First-principles data

SrCaTiO4 (space group I4mm), -3% equibiaxial strain in (001); rigid-ion Morse (force field); energy relative to the unstrained cell: 17.34 meV/atom; mean in-plane stress, positive in tension: -7.519 GPa
Zr2CS2 (space group I4/mmm); r2SCAN (remark: doubtful: it includes the strain energy of another functional's geometry); formation energy: -1.05 eV per atom
HfZr2TiS8 (space group P-42m); PBE (remark: doubtful); hole mass (harmonic mean over directions): 0.797 m_e
MoSiC2 (space group P63mc), +2% biaxial strain in the (0001) plane; MACE-MPA-0 (machine-learned potential) (remark: without LO-TO splitting); highest zone-center phonon frequency: 626 cm⁻¹
PdTeSe (space group P3m1), +1.5% equibiaxial strain in (0001); PBE; calculated band gap: 0.00 eV
Ga2AsP (space group Cm), ε_[001] = +2%, uniaxial; PBEsol; volume: 21.6 Å³ per atom
TiGeO4 (space group Pmmm), ε_[100] = +2%, uniaxial; GW (G0W0@PBE); calculated smallest direct gap: 2.654 eV
CrSi2 (space group Fm-3m); WC; lowest optical phonon at the zone centre (negative if imaginary): 248.1 cm⁻¹